First-principles data

Calculations on the (100) surface of Ti4MnBi2 [I4/mcm] (10.4 Å film) with PBEsol yield a workfunction of 4.19 eV.